Computed values

| compound | symmetry | system | method | Bader charge of the Be atom (defect charge 0) [e] |
|---|---|---|---|---|
| Zn4SeS3 | P-43m | Be on Zn's site, an ordered alloy | r²SCAN | 1.67 |